According to r²SCAN, neutral Va_V (site 2 of 2) in ordered Ta1.5Nb0.5VC3 in P4mm (48-atom cell, from the pure elements) has a formation energy of 4.1 eV.

At the r2SCAN+rVV10 level, neutral V_Ti in YTiNO2 in I212121 (40-atom cell, from the pure elements) shows a formation energy of 8.7 eV.

According to rev-vdW-DF2, neutral Ta_Nb (site 1 of 5) in ordered Ta0.125Nb0.875As0.125P0.875 in P2 (32-atom cell, from the pure elements) (remark: doubtful: it includes the strain energy of another functional's geometry) has a formation energy of 0.1 eV.

At the PET-OMAD-S (machine-learned potential) level, a neutral W-on-Ti antisite in TiTa2W5 in I4/mmm (32-atom cell, from the pure elements) shows a formation energy of -0.2 eV.

At the LDA level, neutral P_Ga (site 2 of 5) in ordered In0.375Ga0.625P0.875As0.125 in Cm (32-atom cell, from the pure elements) (remark: doubtful: it includes the strain energy of another functional's geometry) shows a formation energy of 2.1 eV.

According to r²SCAN, neutral Ca_Na in Na3Ca3InP4 in P63mc (44-atom cell, from the pure elements) has a formation energy of -0.2 eV.

According to PET-OMAD-S (machine-learned potential), neutral V_Ag (next to 6 Ag, 1 Al and 7 Mg) in Mg3Ag4Al in R-3m (32-atom cell, from the pure elements) has a formation energy of 0.7 eV.

At the r²SCAN level, a neutral In interstitial in In5GaAs3Sb3 in P3m1 (36-atom cell, from the pure elements) shows a formation energy of 2.0 eV.

According to SevenNet-l3i5+D3(BJ) (machine-learned potential), neutral V_P in CaP2O4H4 in C2/c (44-atom cell, from the pure elements) has a formation energy of 1.9 eV.

According to LDA, neutral V_Te (next to 2 Cd and 2 Hg) in ordered Mg0.25Cd0.5Hg0.25Te in Amm2 (32-atom cell, from the pure elements) (remark: doubtful: it includes the strain energy of another functional's geometry) has a formation energy of 2.2 eV.

At the MACE-MPA-0+D3(BJ) (machine-learned potential) level, neutral V_Al (4-fold site) in Al2NP in R3m (52-atom cell, from the pure elements) shows a formation energy of 1.8 eV.

According to LDA, neutral Sb_In in In2GaAl3Sb6 in P-4m2 (24-atom cell, from the pure elements) (remark: doubtful: it includes the strain energy of another functional's geometry) has a formation energy of 1.4 eV.